Randomly placed As atoms on Mo sites in cubic Mo (Im-3m) (3.0 per 100 lattice sites) was studied in PBEsol, where its typical As–As nearest-neighbor distance equals 5.27 Å, its typical d_NN(As→Mo) equals 2.70 Å and its typical Mo–Mo nearest-neighbor distance equals 2.69 Å.